Simulation summary

| compound | space group | case | theory | defect formation energy [eV] |
|---|---|---|---|---|
| Ag₂TeSe₃ | Cc, #9 | neutral Vac_Ag, at the Ag-rich extreme | r2SCAN+rVV10 | 0.36 |